crystal; space group; case; method; remark; result
Ga vacancy with added 3 H near the interface of Al2SiO5 on GaN(0001); -; Al2SiO5/GaN interface 1, gallium-polar (0001) orientation of the GaN, 3.5 Å into the GaN; r2SCAN; "one site in one model; not checked against measurements"; "E_bind(3 H) referenced to free atoms, positive for binding, q = 0 for both initial and final states 14.00 eV; binding energy vs. 3 free H atoms (bound if > 0), Fermi energy at the conduction-band minimum of GaN 11.28 eV"
Ru_i in amorphous In2O3; -; charge state -1, EF at midgap, averaged over the lowest-energy site of each cell; PBEsol on r2SCAN geometries; "not checked against measurements; a learned potential made the glass; charge or spin leaves the guest in some cells"; formation energy in the Ru-rich limit (bulk Ru reference) 2.29 eV
monoclinic HfO2; P21/c; Lu on Hf's site next to Ta on Hf's site, in its lowest form at each charge; HSE06; "its two charges lie on unlike sites or axes; not checked against measurements"; "acceptor ionization energy (−/0) 4.79 eV; d(ET − EV)/dp, 0/-1 level 13 meV/GPa; d(EC − ET)/dp, 0/-1 level -13 meV/GPa"
HfO2-on-germanium system with (001) substrate orientation; -; "Ge atom (bonded to 3 Ge at 2.51 to 2.61 Å; 0.0 Å from the defect's centre; 0.2 Å into the Ge from the interface) at a Ge dangling bond (backed by three Ge) (charge -1; 0.2 Å into the Ge from the interface) in a stack"; r2SCAN ΔSCF on HSE06 geometries; "atoms' shifts narrowly missed their lab check; one small model of the interface"; germanium 2p core-electron binding energy relative to its average inside the Ge with the defect absent -0.91 eV
on Pt(111), the step SiH3OC(CH3)(CHC(CH3)(O))(a) → acac(a) + SiH3(a); -; acac: acetylacetonate; harmonic transition-state theory on rev-vdW-DF2; "this method missed its lab check on barriers; the path may rise further; it probably has a faster way to split; only an estimate, as no saddle converged; further bonds break past the saddle"; "log10 of the site-normalized backward rate constant in s⁻¹ at unit coverages, 300 °C 8.9; log10 of the reactive sticking coefficient at 300 °C 0.0"
Ge(100)-(2×1)-H with singly H-terminated dimer atoms; -; "reaction Ge-H* + Si2Cl6 → Ge-Cl* + SiH(SiCl3)Cl2 (ligand's swap with surface hydrogen; SiCl3 = trichlorosilyl), cell cross-section 1.28 nm² parallel to the surface"; HSE06-D3(BJ)//r2SCAN+rVV10 with a ωB97M-V cluster correction; not checked against measurements; "adsorption energy of the reactant before it reacts (negative values mean binding) -0.72 eV; energy of the separated products relative to the separated reactants 0.14 eV; energy change from separated reactants to products still adsorbed on the surface -0.57 eV; desorption energy of the gaseous product 0.71 eV"
gaseous Mg(EtCp); -; name: (ethylcyclopentadienyl)magnesium; binary-encounter-Bethe (BEB) theory on G0W0 levels//ωB97X-D3(BJ); not checked against measurements; "Maxwellian electron-impact ionization rate coefficient at Te = 2 eV 1.9e-15 m³/s; Maxwellian electron-impact ionization rate coefficient at Te = 3 eV 9.4e-15 m³/s; Maxwellian electron-impact ionization rate coefficient at Te = 5 eV 4.3e-14 m³/s; Maxwellian electron-impact ionization rate coefficient at Te = 10 eV 1.8e-13 m³/s"
aqueous [Fe(C2H3N3)2(OH)(H2O)3]²⁺; -; "octahedral, sextet, ligand bound by 2 ring N, protonated at ring N ×2; ligand, in any protonation state: 1,2,4-triazole"; B3LYP-D4/C-PCM with no outer waters; -; "Fe–N(ring) bond length 2.110 angstrom; Fe–OH distance 1.837 angstrom; minimum Fe–O(H2O) bond distance 2.128 angstrom; maximum Fe–O distance to coordinated water 2.171 angstrom"